Simulation summary

Q: What does DFT-r2SCAN give for an isolated 1.17 nm thick (001) slab of TaAs (space group I41md) (asymmetric slab of 8 atomic layers, ordered F adlayer (8.4 atoms/nm²) on the Ta-terminated top surface, 300 K, transport along the lower-conductivity in-plane <100> direction) (remark: not checked against measurements; for the clean film: a lower magnetic state may have been missed; for the clean film: magnetic here, unlike the bulk, perhaps spuriously)?
A: The ballistic conductance relative to the clean film along the same crystal direction is 0.786.

Q: What does DFT-r2SCAN give for a Ga atom (with a share of the trapped electrons; neighbours O at 1.88 and 1.90 Å; H at 1.79 Å; nearest metal Zn at 2.32 Å; 1.4 Å from the defect) at an O vacancy holding one H (charge -1; as H on metal; the missing O was bonded to 2 Ga and 1 Zn; nearest metals Ga at 1.4 Å, Zn at 1.8 Å, Ga at 2.2 Å, Ga at 3.1 Å and Ga at 3.2 Å) in amorphous gallium zinc oxide with an atomic Ga:Zn ratio of 2:1 (remark: not checked against measurements; a learned potential made the glass; metals trap two of the electrons; without the cell's charged background, about 0.2 eV higher per unit of positive charge; with the core hole its sign may differ)?
A: The Ga 1s XPS binding energy shift (initial-state approximation) referenced to the mean of all Ga sites in the defect-free film is 0.30 eV and the Ga 1s BE shift (initial state only, same atom, defective minus pristine) is 0.10 eV.

Q: What does r²SCAN+rVV10 give for dicobalt hexacarbonyl tert-butylacetylene adsorbed on a free monolayer of WS2 (molecular adsorption, coverage 0.72 nm⁻²)?
A: The shortest adsorbate-surface H(ads)···S(surf) contact (non-bonded) is 2.61 angstrom, the largest Δd(Co-C) on adsorption is -0.012 angstrom and the largest Δr(Co–Co) upon adsorption is 0.012 angstrom.

Task: estimate the DFT-HSE06 result for Pt on Se's site in free-standing monolayer InSe (remark: a hybrid suits the metal reservoir poorly; a lower bound, as the guest's own compounds aren't counted; not checked against measurements).
Answer: formation energy at q = 0 under indium-rich conditions with face-centered cubic platinum as the Pt source 0.81 eV and formation energy at q = 0 under selenium-rich conditions with face-centered cubic platinum as the Pt source 2.11 eV

Q: What does DFT-PBEsol give for the band of the bend of OH bonded to Si (mixed with the Si-O stretch of OH bonded to Si; motion of the slab's own bonds; one mode per cell) at the reacting site before the step O-H* + Hf(NEtMe)4 → O-Hf(NEtMe)3* + HNEtMe on α-cristobalite SiO2(101) with 4.9 single silanols per nm² (1.6 nm² cell) (remark: not checked against measurements)?
A: The I_IR per cell (E ⊥ surface) is 11 km/mol.

Task: estimate the DD-PBE0 result for the fluorine-on-oxygen substitutional defect in InGaZnO4 (amorphous, 270 K/ps cooling) (at an O site with original Zn–O bonds of 1.87 and 1.98 Å and In–O bonds of 2.08 and 2.22 Å) (remark: a learned potential made the glass; not checked against measurements; one site in one model; one of its charges may have a lower form; includes a lasting rearrangement of the glass).
Answer: (+/-) charge transition level below the CBM -0.60 eV

Q: What does r²SCAN+rVV10 give for a polar o-phase (Pca21) HfO2 (101) film with 8 layers of metal ions and vacuum on both sides (polar axis along c, 1×2 cell, F⁻ adsorption on the positive face and F-for-O substitution on the negative face, 3 of each per 73 Å² cell) (remark: not checked against measurements; includes the effect of the field from its faces' net charge; the bare film is only metastable)?
A: The energy change relative to the clean slab per surface charge pair added, with HF uptake and H2O release (negative if favourable) is -3.718 eV.

Task: estimate the HISS result for As on Ga's site in CuAu-I ordered InGaAs2 (space group P-4m2) (net spin 1 μB at charge +1 and 0 μB at charge 0).
Answer: ΔQ (+1/0) 2.12 amu^½ Å and maximum atomic displacement between charge states +1 and 0 0.09 angstrom

Q: What does optB88-vdW//rev-vdW-DF2 give for IrF6* → IrF5* + F* on Ir(211) precovered with 5.5 H/nm² (supercell area of 1.09 nm²) (remark: the same calculation in rev-vdW-DF2 missed its lab check on clean surfaces' barriers; it binds differently on the clean surface)?
A: The transition-state energy relative to that on the clean surface, both referenced to the gas phase is 1.14 eV.

Task: estimate the transition-state theory on RPBE//r²SCAN+rVV10 result for the reaction N-GaMe2* + NH2 → N-GaMe(NH2)* + Me (ligand's substitution by a radical; following N-H* + GaMe3 → N-GaMe2* + CH4; the grafted Ga is bonded to one N and one NH2 of the surface) on GaN(10-10) fully covered by NH2 on the top Ga sites and H on the top N sites, one per site (0.99 nm² supercell) (remark: not checked against measurements).
Answer: log10 of the reaction rate per free site in s⁻¹ from the gas at 1 Torr and 100 °C -13.2, log10 of the reaction rate per free site in s⁻¹ from the gas at 1 Torr and 200 °C -9.9, log10 of the reaction rate per free site in s⁻¹ from the gas at 1 Torr and 300 °C -7.7 and log10 of the reaction rate per free site in s⁻¹ from the gas at 1 Torr and 400 °C -6.2

Task: estimate the LAK on r²SCAN geometries result for an H atom (of a hydroxyl; nearest O at 0.978 and 2.08 Å; its O has In at 2.15 Å (which has 5 O), In at 2.34 Å (6 O), In at 2.52 Å (5 O)) at interstitial H (charge +1; as a hydroxyl; nearest metals In at 2.6 Å, In at 2.7 Å, In at 2.8 Å, In at 2.9 Å and Ga at 3.1 Å) in amorphous In-Ga-Zn-O (In:Ga:Zn = 4:2:3) (remark: such values missed their lab check, which had only other elements; a learned potential made the glass).
Answer: ²H QCC (C_Q) 0.259 MHz and asymmetry parameter η of the electric field gradient tensor 0.06

Task: estimate the PBEsol on r²SCAN geometries result for beryllium interstitial in amorphous ZrB2 (largest-void insertion with ionic relaxation, mean of the per-site values) (remark: not checked against measurements; a learned potential made the glass).
Answer: dissolution energy relative to bulk Be -0.47 eV

Q: What does ωB97M-V/SMD//B3LYP-D4 give for the aqueous cleavage of the Si-O bond of Si(OH)3-OSi(OH)F2 (a cluster model of SiO2) by HF2⁻ (3 further explicit waters, etchant at 1 mol/L, associative path) (remark: this method missed its lab check)?
A: The Gibbs energy of activation at 25 °C taken as the largest increase from the reactants or any preceding minimum is 34.2 kJ mol⁻¹ and the log₁₀(k_TST/s⁻¹) per bond (25 °C, [etchant] = 1 M) is 6.8.

Task: estimate the DFT-HSE06 result for platinum at an interstitial site in ZrSiO4 (space group I41/amd) (at the energy minimum of the migration path) (remark: a rival form or path lies close; not checked against measurements).
Answer: relaxation volume of the defect with charge 0 12.0 Å^3

Task: estimate the RPBE//rev-vdW-DF2 result for the reaction AlH2(N(CH3)2)* → AlH(N(CH3)2)* + H* on Al/Cu-terminated η2-CuAl(001) (axes b < c < a) (remark: this method puts whole depositions too far uphill).
Answer: ΔE of reaction with adsorbates at infinite separation 0.15 eV

Q: What does HSE06 on r²SCAN geometries give for a Zn atom (bonded to 4 O; 2.82 Å from the defect) at interstitial H (charge -1; as H on metal; nearest metals Zn at 1.7 Å, Zn at 1.8 Å, Zn at 2.8 Å, Zn at 3.3 Å and Zn at 3.4 Å) in amorphous Ga-Zn oxide (Ga:Zn = 1:5) (remark: such values missed their lab check; a learned potential made the glass; usually not the lowest form at this charge)?
A: The ⁶⁷Zn NQCC (C_Q) is -35.1 MHz.